Calculated properties

[DFT-r2SCAN] amorphous InGaZnO4, Zn atom (bonded to 4 O; to 5 O without the defect; 3.78 Å from the defect) at an O vacancy holding two H (charge +2; as one H on metal and a hydroxyl; the missing O was bonded to 2 In, 1 Ga and 1 Zn; nearest metals In at 2.0 Å, Zn at 2.1 Å, Ga at 2.3 Å, In at 2.8 Å and Zn at 3.2 Å) (remark: such values missed their lab check; a learned potential made the glass): quadrupole coupling C_Q of ⁶⁷Zn = -23.3 MHz, field-gradient asymmetry η = 0.35